First-principles data

## germanium(IV) selenide (GeSe₂) (space group P-3m1, #164)
r²SCAN results
remark: doubtful: it includes the strain energy of another functional's geometry
energy relative to the Fdd2 structure: 155.9 meV/atom